crystal	symmetry	theory	result
monoclinic LaGeTe$_3$	P2$_1$/c, No. 14	r2SCAN+rVV10	electron effective mass at 9° from the normal to the bc plane 0.36 m₀; m$_e$*[010] 0.78 m₀; electron effective mass m$_e$* at 9° from c 2.2 m₀
Rb2PdBr4Cl2	I4/mmm	r2SCAN+rVV10	in-plane (ab) electron effective mass 0.43 m₀; electron effective mass along c 0.87 m₀
NbO2	I41/a	r2SCAN meta-GGA	in-plane (ab) electron effective mass 0.65 m₀; electron effective mass along c 1.6 m₀
monoclinic K$_4$(H$_2$P$_2$O$_7$)$_2$·H$_2$O	C2/c, No. 15	r2SCAN meta-GGA	electron effective mass at 15° from the normal to the bc plane 0.52 m₀; electron effective mass m$_e$* at 15° from c 0.55 m₀; m$_e$*[010] 0.56 m₀
triclinic C$_{18}$H$_{20}$Ag$_2$N$_8$	P$\bar{1}$, No. 2	r2SCAN+rVV10	electron effective mass at 13° from the normal to the bc plane 2.0 m₀; electron effective mass at 12° from the b axis 4.5 m₀
monoclinic TlSrAsS$_4$	P2$_1$/m, No. 11	r2SCAN+rVV10	m$_e$*[010] 0.54 m₀; electron effective mass m$_e$* at 5° from c 0.71 m₀; electron effective mass at 5° from the normal to the bc plane 1.1 m₀
rhombohedral K$_4$NdDy$_3$Te$_8$	R$\bar{3}$m, No. 166	r2SCAN+rVV10	in-plane (ab) electron effective mass 0.45 m₀; electron effective mass along c 0.78 m₀
CuTiF6	P-1	r2SCAN meta-GGA	electron effective mass along the a axis 5.9 m₀; electron effective mass along c 26 m₀
YCrI6	C2	r2SCAN+U+rVV10	electron effective mass at 7° from [101] 1.1 m₀; m$_e$*[010] 3.1 m₀; electron effective mass at 7° from [10$\bar{1}$] 11 m₀
monoclinic Sb$_2$Te$_5$	C2/m, No. 12	r2SCAN+rVV10	m$_e$*[010] 0.11 m₀; electron effective mass in a direction tilted 9 degrees from the perpendicular to the ab plane 0.15 m₀; electron effective mass m$_e$* at 9° from a 0.99 m₀
monoclinic C$_{14}$H$_{12}$N$_2$O$_4$S	P2$_1$, No. 4	r2SCAN+rVV10	m$_e$*[010] 2.9 m₀
monoclinic Bi$_2$PdF$_8$	C2/m, No. 12	r2SCAN+rVV10	m$_e$*[010] 2.7 m₀
rhombohedral RbZn$_2$In$_2$F$_7$	R32, No. 155	r2SCAN meta-GGA	in-plane (ab) electron effective mass 0.45 m₀
orthorhombic ordered BaTe$_{0.5}$Se$_{0.5}$	Pmmn, No. 59	r2SCAN+rVV10	m$_e$*[010] 0.36 m₀; electron effective mass along the a axis 0.42 m₀; electron effective mass along c 0.46 m₀
trigonal Li$_2$ThSb$_2$	P$\bar{3}$m1, No. 164	r2SCAN+rVV10	in-plane (ab) electron effective mass 0.44 m₀; electron effective mass along c 0.62 m₀
Ba2CoGe2O7	P-421m	r2SCAN+U	in-plane (ab) electron effective mass 0.44 m₀; electron effective mass along c 0.45 m₀